DFT results

Mg3BN3 (P4/mmm), Cd substituting for B, 1 in 4; PET-OMat-S (machine-learned potential); substitution energy: 4.60 eV
Pt11Al5 (P2/m), Zn substituting for Pt (site 1 of 7), 1 in 22; MACE-MPA-0 (machine-learned potential); substitution energy: -0.37 eV
orthorhombic AgAl3Cu4 (Pmma, #51), silver-site cadmium (Cd_{Ag}), substitution level 1/4; DFT (PBEsol); substitution energy: 0.39 eV
monoclinic La3O3Sn (C2/m, #12), tin-site indium (In_{Sn}), substitution level 1/4; PET-OMat-S (machine-learned potential); substitution energy: 0.71 eV